Calculated properties

| formula | functional | shortest bond from adsorbate Ru to surface Ru [Å] | shortest bond from adsorbate C to surface Ru [Å] | longest Ru-C bond length within the adsorbate [Å] | longest C-C bond length within the adsorbate [Å] |
|---|---|---|---|---|---|
| surface-bound Ru(CH3C(CH2)CHC(CH2)CH2) on ruthenium (10-15) | rev-vdW-DF2 | 2.48 | 2.17 | 2.25 | 1.52 |